Computed values

| Compound | Space group | System | Functional | Remark | E_form [eV] |
|---|---|---|---|---|---|
| Ag14GaSn | Amm2, orthorhombic | neutral missing silver atom (site 2 of 7), 32-atom cell, chemical potentials of the pure elements | r²SCAN | - | 0.9 |
| La6SiP2Se3 | C2/m, monoclinic | neutral silicon on the selenium site (site 1 of 2), 36-atom cell, chemical potentials of the pure elements | HSE06 | doubtful: it includes the strain energy of another functional's geometry | 3.2 |
| Sc4AgCu2Al | R-3m, rhombohedral | neutral missing aluminum atom, 32-atom cell, chemical potentials of the pure elements | HSE06 | doubtful: it includes the strain energy of another functional's geometry | 1.9 |
| IrRh4Al5 | P4/mmm, tetragonal | neutral missing aluminum atom (site 2 of 3), 40-atom cell, chemical potentials of the pure elements | LDA | doubtful: it includes the strain energy of another functional's geometry | 2.7 |
| Hf4Ta2Al3C3 | C2/c, monoclinic | neutral missing hafnium atom (site 1 of 2), 24-atom cell, chemical potentials of the pure elements | HSE06 | doubtful: it includes the strain energy of another functional's geometry | 5.3 |
| Hf5ZrC3N3 | P3m1, trigonal | neutral hydrogen interstitial, 36-atom cell, chemical potentials of the pure elements | r2SCAN+SOC | doubtful: it includes the strain energy of another functional's geometry | 1.3 |
| Mg3La4Zn | P4/mmm, tetragonal | neutral missing zinc atom, 32-atom cell, chemical potentials of the pure elements | PBEsol | - | 1.3 |
| LaCu4AsP2 | P4/nmm, tetragonal | neutral native copper interstitial, 32-atom cell, chemical potentials of the pure elements | r2SCAN+D3(BJ)-ATM | - | 0.9 |
| Sc6PtSe5 | C2/m | neutral Se vacancy (site 1 of 3), 36-atom cell, from the pure elements | PBEsol | - | 4.2 |
| InGa3AsSb3 | R3m, rhombohedral | neutral gallium on the indium site, 32-atom cell, chemical potentials of the pure elements | r²SCAN | - | -0.2 |
| Pb6SnS3Se4 | P1, triclinic | neutral missing lead atom (site 2 of 6), 28-atom cell, chemical potentials of the pure elements | LDA | doubtful: it includes the strain energy of another functional's geometry | 1.7 |
| HfTiCu2Ge4 | P4mm, tetragonal | neutral missing hafnium atom, 32-atom cell, chemical potentials of the pure elements | r2SCAN+SOC | doubtful: it includes the strain energy of another functional's geometry | 3.6 |
| Y6AsSe5 | C2/m, monoclinic | neutral oxygen interstitial, 36-atom cell, chemical potentials of the pure elements | r²SCAN | - | -4.4 |
| PdZrMoSe6 | Cm | neutral B interstitial, 27-atom cell, from the pure elements | LDA | doubtful: it includes the strain energy of another functional's geometry | 1.2 |
| La4BiTe7 | P-4m2, tetragonal | neutral bismuth on the tellurium site (site 4 of 5), 24-atom cell, chemical potentials of the pure elements | PBEsol | - | 1.8 |
| Sn2SSe3 | Pmn21, orthorhombic | neutral selenium on the sulfur site, 24-atom cell, chemical potentials of the pure elements | vdW-DF | doubtful: it includes the strain energy of another functional's geometry | 0.4 |
| TaSn2Pt2Se10 | P-3m1 | neutral F interstitial, 45-atom cell, from the pure elements | HSE06+D3(BJ) | doubtful: it includes the strain energy of another functional's geometry | -3.0 |
| LaPt3Al2 | Cmcm | neutral La vacancy, 24-atom cell, from the pure elements | SevenNet-0 (machine-learned potential) | - | 4.2 |
| CaSn2S5 | Pmmn, orthorhombic | neutral missing calcium atom, 32-atom cell, chemical potentials of the pure elements | rVV10 | - | 6.5 |
| ZrCuGa | P-6m2, hexagonal | neutral native copper interstitial, 36-atom cell, chemical potentials of the pure elements | HSE06 | doubtful: it includes the strain energy of another functional's geometry | 0.8 |
| BaSrAgSb | F-43m, cubic | neutral missing barium atom, 32-atom cell, chemical potentials of the pure elements | AM05 | doubtful: it includes the strain energy of another functional's geometry | 2.6 |
| Sn4SiGe5 | Cm, monoclinic | neutral missing tin atom (site 3 of 4), 30-atom cell, chemical potentials of the pure elements | HSE06 | doubtful: it includes the strain energy of another functional's geometry | 2.0 |
| La2Rh3Co2B4 | Fmmm, orthorhombic | neutral missing lanthanum atom, 33-atom cell, chemical potentials of the pure elements | r2SCAN+rVV10 | - | 3.1 |
| In2Ga2SSe3 | P3m1, trigonal | neutral native sulfur interstitial, 48-atom cell, chemical potentials of the pure elements | rVV10 | - | 1.0 |